1. WOF₄ on Si-terminated tetragonal WSi₂(112) with 6.4 preadsorbed Cl atoms per nm², 1.24 nm² cell: rev-vdW-DF2 (remark: the surface itself rearranges; the layer has a lower arrangement that the search missed; may include a further rebuilding of the surface) longest W-F bond length within the adsorbate 1.89 Å, W-O bond length within the adsorbate 1.69 Å